Calculated properties

* extra thallium atom in porous organosilicate glass (SiCOH) with a 2:3 methyl-to-Si ratio, charge state +1, ground-state site in each structural model, averaged over models: r²SCAN (remark: this method missed its lab check; the glass is a bond-switching model) distance from Tl to its nearest atom 2.83 Å